{"compound": "La6Al2NO", "space_group": "Fm-3m", "method": "MACE-MPA-0 (machine-learned potential)", "formation energy from the elements [eV per atom]": -1.11}
{"compound": "BaCu3O4", "space_group": "Pm-3n", "method": "LDA", "formation energy from the elements [eV per atom]": -1.13}
{"compound": "Pb3STe2", "space_group": "Immm, #71", "method": "AM05", "remark": "doubtful: it includes the strain energy of another functional's geometry", "formation energy from the elements [eV per atom]": -0.38}
{"compound": "Sn3Se2Te", "space_group": "P2/m, #10", "method": "PET-OMAD-S (machine-learned potential)", "formation energy from the elements [eV per atom]": -0.38}
{"compound": "MnFe2Al", "space_group": "P4/mmm, #123", "method": "LDA", "formation energy from the elements [eV per atom]": -0.11}
{"compound": "Cu2ZnGeS2Se2", "space_group": "Fmm2, #42", "method": "LDA", "remark": "doubtful: it includes the strain energy of another functional's geometry", "formation energy from the elements [eV per atom]": -0.42}
{"compound": "FeSbP", "space_group": "Pmn21, #31", "method": "PBEsol", "formation energy from the elements [eV per atom]": -0.30}
{"compound": "Co5PtNi2", "space_group": "I4/mmm, #139", "method": "AM05", "remark": "doubtful: it includes the strain energy of another functional's geometry", "formation energy from the elements [eV per atom]": -0.01}
{"compound": "Y2Co4In3", "space_group": "P-3m1, #164", "method": "r2SCAN", "remark": "doubtful: it includes the strain energy of another functional's geometry", "formation energy from the elements [eV per atom]": -0.11}
{"compound": "AuSnAs", "space_group": "C2, #5", "method": "SevenNet-0 (machine-learned potential)", "remark": "doubtful: it relaxed to a cell whose proportions differ from the given one's by over 8%", "formation energy from the elements [eV per atom]": -0.07}
{"compound": "Ca3Nb2O8", "space_group": "R-3m", "method": "MS2", "formation energy from the elements [eV per atom]": -2.90}
{"compound": "Mg2AlNbO6", "space_group": "Fm-3m, #225", "method": "r2SCAN", "formation energy from the elements [eV per atom]": -2.68}
{"compound": "Mn2Ta5", "space_group": "I4/mmm, #139", "method": "MACE-MPA-0 (machine-learned potential)", "formation energy from the elements [eV per atom]": 0.00}
{"compound": "Co5Al", "space_group": "P4/mmm", "method": "MS-B86bl", "formation energy from the elements [eV per atom]": -0.19}
{"compound": "Sc3As2Se", "space_group": "P-3m1, #164", "method": "HSE06", "remark": "doubtful: it includes the strain energy of another functional's geometry", "formation energy from the elements [eV per atom]": -1.72}
{"compound": "CaZn7O8", "space_group": "P3m1, #156", "method": "MS0", "remark": "doubtful: it includes the strain energy of another functional's geometry", "formation energy from the elements [eV per atom]": -1.66}
{"compound": "AlSnTe3", "space_group": "P-31m, #162", "method": "rev-vdW-DF2", "formation energy from the elements [eV per atom]": -0.22}
{"compound": "MnFePdNi5", "space_group": "P4/mmm, #123", "method": "PBEsol", "formation energy from the elements [eV per atom]": -0.07}
{"compound": "Cu2CoAl3", "space_group": "P4/mmm, #123", "method": "SCAN", "remark": "doubtful: it includes the strain energy of another functional's geometry", "formation energy from the elements [eV per atom]": -0.46}
{"compound": "Zr3Pt2NiSi3", "space_group": "P3m1, #156", "method": "HSE06", "remark": "doubtful: it includes the strain energy of another functional's geometry", "formation energy from the elements [eV per atom]": -1.10}
{"compound": "Hf5Sb4", "space_group": "I4/m, #87", "method": "HSE06", "remark": "doubtful: it includes the strain energy of another functional's geometry", "formation energy from the elements [eV per atom]": -0.50}
{"compound": "neptunium trichloride", "space_group": "P63/m, #176", "method": "r2SCAN", "formation energy from the elements [eV per atom]": -2.46, "experiment": "formation enthalpy = -904 kJ/mol, or -2.34 eV/atom (hexagonal, 298 K)"}
{"compound": "vanadium disulfide", "space_group": "R3m, #160", "method": "RPA@r2SCAN", "remark": "doubtful: it includes the strain energy of another functional's geometry", "formation energy from the elements [eV per atom]": -1.03}
{"compound": "Zr4Mo4SiGe3", "space_group": "Pm, #6", "method": "r2SCAN", "formation energy from the elements [eV per atom]": -0.68}